First-principles data

Within HSE06 hybrid DFT, a Ga atom (bonded to 4 N at 1.89 to 2.34 Å and 1 H at 1.94 Å; bonded to the added H; 3.4 Å into the Al0.25Ga0.75N from the interface at the Ga face (0001) of GaN) at interstitial H (charge +1; 5.4 Å into the Al0.25Ga0.75N from the interface at the Ga face (0001) of GaN) in a stack of Al0.25Ga0.75N coherently grown on (0001)-oriented GaN (remark: one small model of the interface; the alloy is an ordered stand-in) is found to have an intrinsic-atomic-orbital (IAO) charge of Ga (ground state) of 0.85 e.

A Ga atom (bonded to 1 H at 1.55 Å, 1 O at 1.91 Å and 2 As at 2.46 to 2.58 Å; 0.5 Å into the In0.5Ga0.5As from the interface) in a stack of Al2O3 film on a cation-terminated (001) In0.5Ga0.5As substrate was studied in HSE06 hybrid DFT (remark: one small model of the interface; the alloy is an ordered stand-in), where its intrinsic-atomic-orbital (IAO) charge of Ga (ground state) equals 0.43 e.